Mg2RhIn5 [Cmcm, No. 63] by r2SCAN meta-GGA -> N_4d(E_F) of Rh in states/(eV·Rh atom) 0.38, N_5s(E_F) of In in states/(eV·In atom) 0.089, N_5p(E_F) of In in states/(eV·In atom) 0.33